Calculated properties

[PBEsol] elemental rhodium (Rh) (No. 225), Y_Rh at the 1/2⟨110⟩ edge dislocation, Burgers vector 1/2⟨110⟩, line along ⟨112⟩, glide plane (111), one defect per 9.3 Å of line: shortest interatomic distance to Y at the core = 2.69 Å, Löwdin charge on Y at the dislocation core = -0.08 e, distance r from the core center, most stable site = 4.3 Å, Voronoi excess volume of its most favourable core site before segregation = 7.6 %